Simulation summary

Ta5VMo4 (P4/mmm), (101) facet, d_slab = 9.4 Å
functional: GGA-PBEsol
specific surface energy: 3.46 J/m2

YbNi2P2 (I4/mmm), (100) surface, 7.7 Å film
functional: r²SCAN+rVV10
specific surface energy: 1.83 J/m2

WFeIr2 (I4/mmm), (100) surface, 7.7 Å film
functional: mBEEF
remark: doubtful: it includes the strain energy of another functional's geometry
specific surface energy: 3.37 J/m2

SrMgZnGa2 (I-4m2), (100) facet, d_slab = 8.7 Å
functional: MACE-MPA-0 (machine-learned potential)
specific surface energy: 0.76 J/m2

ScBi2S4Cl (C2/m), (010) facet, d_slab = 5.9 Å
functional: PET-OMat-S (machine-learned potential)
specific surface energy: 0.68 J/m2

Ba2Si3O8 (P21/c), (001) facet, d_slab = 13.9 Å
functional: r²SCAN
specific surface energy: 1.17 J/m2

TaAl (I41/amd), (100) facet, d_slab = 9.8 Å
functional: r²SCAN+SOC
remark: doubtful: it includes the strain energy of another functional's geometry
specific surface energy: 2.34 J/m2

SmCoGe (Pnma), (100) facet, d_slab = 3.6 Å
functional: GGA-PBEsol
remark: doubtful
specific surface energy: 1.12 J/m2

AcOCl (P4/nmm), (100) facet, d_slab = 6.3 Å
functional: HSE
specific surface energy: 0.75 J/m2

RuPdGa2 (Fm-3m), (110) facet, d_slab = 4.3 Å
functional: GGA-PBEsol
specific surface energy: 1.52 J/m2

K2LiInAs2 (Cmce), (010) facet, d_slab = 7.8 Å
functional: HSE
specific surface energy: 0.13 J/m2

NbWMo2 (F-43m), (110) facet, d_slab = 6.7 Å
functional: GGA-PBEsol
specific surface energy: 3.25 J/m2

Ta2NbRu2Cu (P4mm), (110) facet, d_slab = 4.3 Å
functional: HSE12s
remark: doubtful: it includes the strain energy of another functional's geometry
specific surface energy: 2.36 J/m2

ordered Sr0.5Ca0.5F (R-3m), (10-10) facet, d_slab = 11.8 Å
functional: LDA
remark: doubtful: it includes the strain energy of another functional's geometry
specific surface energy: 0.84 J/m2

θ-TaN, (11-20) facet, d_slab = 8.8 Å
functional: LDA
remark: doubtful: it includes the strain energy of another functional's geometry
specific surface energy: 3.60 J/m2

FePd4 (I4/m), (110) facet, d_slab = 4.3 Å
functional: r²SCAN
remark: doubtful: it includes the strain energy of another functional's geometry
specific surface energy: 1.91 J/m2

NbCu2 (P6/mmm), (11-20) facet, d_slab = 4.2 Å
functional: HSE
remark: doubtful: it includes the strain energy of another functional's geometry
specific surface energy: 2.01 J/m2

SrZn2In (R3m), (11-20) facet, d_slab = 6.6 Å
functional: vdW-DF3-opt1
remark: doubtful: it includes the strain energy of another functional's geometry
specific surface energy: 0.79 J/m2

TiTe (Pnma), (010) facet, d_slab = 11.0 Å
functional: PET-MAD-S 1.6 (machine-learned potential)
specific surface energy: 0.85 J/m2

ScTi4Ir5 (P4/mmm), (110) facet, d_slab = 4.2 Å
functional: r²SCAN
specific surface energy: 2.15 J/m2

Pd8Ag (I4/mmm), (100) facet, d_slab = 8.3 Å
functional: PET-OMAD-S (machine-learned potential)
specific surface energy: 1.91 J/m2

Ca2PbSnO6 (P21/c), (010) facet, d_slab = 5.8 Å
functional: HSE
specific surface energy: 1.04 J/m2

ordered In0.25Al0.75As0.5Sb0.5 (P3m1), (11-20) facet, d_slab = 10.6 Å
functional: HSE03
remark: doubtful: it includes the strain energy of another functional's geometry
specific surface energy: 0.41 J/m2

Zr4RhGa (I422), (100) facet, d_slab = 9.9 Å
functional: LDA
remark: doubtful: it includes the strain energy of another functional's geometry
specific surface energy: 2.21 J/m2

Zr2Pt3Si4 (Cmce), (110) facet, d_slab = 5.1 Å
functional: r²SCAN+SOC
remark: doubtful: it includes the strain energy of another functional's geometry
specific surface energy: 1.51 J/m2

β-RbSiH3, (100) facet, d_slab = 13.8 Å
functional: HISS+SOC
remark: doubtful: it includes the strain energy of another functional's geometry
specific surface energy: 0.15 J/m2

Ti4SiBi2 (I4/mcm), (101) surface, 6.6 Å film
functional: MACE-MPA-0 (machine-learned potential)
specific surface energy: 1.33 J/m2

RhAl8 (I4/mmm), (001) facet, d_slab = 7.9 Å
functional: rev-vdW-DF2
remark: doubtful: it includes the strain energy of another functional's geometry
specific surface energy: 1.18 J/m2

LiAuH2 (R-3m), (11-20) facet, d_slab = 7.8 Å
functional: HSE
specific surface energy: 0.29 J/m2

NbRh4Al5 (P4/mmm), (110) facet, d_slab = 6.3 Å
functional: GGA-PBEsol
specific surface energy: 2.13 J/m2

W2IrPt (P4/mmm), (110) facet, d_slab = 7.7 Å
functional: r²SCAN+rVV10+SOC
specific surface energy: 3.65 J/m2

Ag2SeO4 (Fddd), (001) facet, d_slab = 15.7 Å
functional: r²SCAN+D3(BJ)
specific surface energy: 0.50 J/m2